DFT results

Within r2SCAN meta-GGA, Ba2In (space group Pnma) is found to have a volume of 45 A^3/atom. Rb2CsSiF7 (space group No. 127) was studied in HSE06 hybrid DFT, where its computed minimum direct band gap equals 7.80 eV and its computed band gap with SOC equals 7.79 eV. the potassium lead nickel oxide K2PbNiO4 (space group No. 5) was studied in r2SCAN+U shifted to the HSE06 gap, where its computed onset energy in excess of the band gap E_g equals 0.16 eV, its direct optical absorption onset E_onset at 10 μm⁻¹ equals 2.86 eV, its direct-transition absorption coefficient α(589 nm) equals 3.0 per μm and its ideal PCE at 0.5 μm absorber thickness (direct transitions only) equals 22.0 %. Within r2SCAN meta-GGA, alpha-MgH2 (space group No. 136) is found to have a pressure derivative of the band gap of 11.2 meV/GPa, a computed hydrostatic deformation potential of the gap (dE_g/dlnV) of -0.58 eV, a computed dE_g^dir/d ln V of -2.93 eV and a bulk modulus of 51.6 GPa. In the lab, MgH2 (P42/mnm) shows a bulk modulus of 45 GPa (TiO2 type). Within r2SCAN meta-GGA, ordered ScRh2In0.5Ga0.5 (space group No. 123) is found to have a wavelength of the dip in reflectivity of 520 nm and a reflectance at the dip minimum of 36 %. the Sr-Ni-Pt-Al compound SrNiPtAl5 (space group No. 44) was studied in r2SCAN meta-GGA, where its computed band-gap energy equals 0.0 eV. Within r2SCAN meta-GGA, PrOBr (space group P4/nmm) is found to have an average Bader charge of Pr of 2.16 e, an average Bader charge of O of -1.39 e and an average Bader charge of Br of -0.77 e. Within r2SCAN+rVV10, the rubidium cerium scandium selenide Rb2CeScSe4 (space group No. 10) is found to have a formation energy relative to the convex hull of 29 meV atom⁻¹, a cohesive energy (E_coh) of 4.54 eV per atom and a theoretical density of 4.64 g/cc. Within r2SCAN+U+rVV10, the rubidium nickel tin bromide Rb2NiSnBr6 (space group No. 225) is found to have a minimum Ni–Br interatomic distance of 2.55 angstrom, a minimum Sn–Br interatomic distance of 2.87 angstrom and a minimum Rb–Br interatomic distance of 3.84 angstrom. Within r2SCAN meta-GGA, the Mg-Ru-Ga compound MgRuGa (space group No. 107) is found to have a heat of formation of -0.3 eV per atom. Within r2SCAN meta-GGA, the sodium neodymium terbium sulfide Na3Nd2TbS6 (space group No. 12) (remark: 4f levels left out) is found to have a computed minimum direct band gap of 2.83 eV. Within r2SCAN meta-GGA, the lanthanum iron carbide La12Fe5C15 (space group No. 189) is found to have a n(La 5d) per atom summed over filled states of 2.0, an occupied La 5d band center relative to the Fermi level of -2.94 eV, a n(La 4f) per atom summed over filled states of 0.2, an occupied La 4f band center relative to the Fermi level of -2.26 eV, a n(Fe 3d) per atom summed over filled states of 6.6 and an occupied Fe 3d band center relative to the Fermi level of -2.88 eV. Within r2SCAN+U, the barium vanadium oxide BaV8O16 (space group No. 2) is found to have an electron DOS effective mass of 6.8 m₀, a N_C (300 K) of 4.5e+20 cm⁻³, a CB1–CB2 separation within the CBM spin channel of 0.04 eV, an energy separation to the opposite-spin conduction band minimum of 0.87 eV, a hole mass of 5.2 m₀ and a hole DOS effective mass of 3.7 m₀. Within r2SCAN with spin–orbit coupling, the cesium thorium oxide Cs2ThO3 (space group No. 12) is found to have a valence-band spin splitting Δ_v of 0.00 meV, a spin-splitting parameter α of the valence band of 0.00 eV Å, a conduction-band spin splitting Δ_c of 0.00 meV and a conduction-band spin-splitting coefficient α of 0.00 eV Å. C10H12MnO4P (space group No. 2) was studied in r2SCAN+rVV10, where its electron DOS effective mass equals 7.2 m₀, its N_C (300 K) equals 4.8e+20 cm⁻³, its ΔE to next CB equals 0.29 eV, its hole DOS effective mass equals 20 m₀, its effective density of states in the valence band at 300 K equals 2.2e+21 cm⁻³ and its ΔE(VB1–VB2) equals 0.38 eV. the Pa-Pd-Cu compound PaPd6Cu (space group No. 123) was studied in r2SCAN meta-GGA, where its imaginary part of the interband dielectric function at 0.5 eV equals 30, its imaginary part of the interband dielectric function at 0.75 eV equals 37, its imaginary part of the interband dielectric function at 1 eV equals 27, its imaginary part of the interband dielectric function at 1.25 eV equals 27, its imaginary part of the interband dielectric function at 1.5 eV equals 26 and its imaginary part of the interband dielectric function at 2 eV equals 22.